r²SCAN, for its lowest face predicts that Ta2W3Mo4 [P-3m1] has a surface energy of 3.20 J/m² and a WF of 4.66 eV.
r²SCAN, for its lowest face predicts that ScHf3Si4 [Pmm2] has a surface energy of 1.56 J/m² and a WF of 4.17 eV.
r²SCAN+rVV10, for its lowest face predicts that Zr3GeTe3 [R3m] has a surface energy of 0.21 J/m² and a WF of 4.96 eV.
r²SCAN, for its lowest face gives Y4CO3 [P2/c] a surface energy of 1.13 J/m² and a WF of 2.72 eV.
r²SCAN, for its lowest face gives K2SO4 [Pnma] a surface energy of 0.29 J/m² and an ionisation energy (IE) for this crystal face of 5.37 eV.
r²SCAN+rVV10, for its lowest face predicts that In9SnTe6 [I4/m] has a surface energy of 0.35 J/m² and a WF of 4.43 eV.
r²SCAN, for its lowest face gives Cr4GeS8 [F-43m] a surface energy of 0.36 J/m² and an ionisation energy (IE) for this crystal face of 5.63 eV.
r²SCAN, for its lowest face predicts that WGeAs [C2/m] has a surface energy of 1.10 J/m² and a WF of 4.92 eV.
r²SCAN, for its lowest face predicts that HfMoN [P4/nmm] has a surface energy of 1.57 J/m² and a WF of 2.95 eV.
r²SCAN, for its lowest face gives CrB-type HfAl [Cmcm] a surface energy of 1.87 J/m² and a WF of 4.27 eV.
r²SCAN, for its lowest face gives Ruddlesden-Popper Ba2ZrO4 a surface energy of 0.60 J/m² and an ionisation energy (IE) for this crystal face of 3.90 eV.
r²SCAN+U, for its lowest face predicts that orthorhombic aluminium molybdate has a surface energy of 0.36 J/m² and an ionisation energy (IE) for this crystal face of 8.46 eV.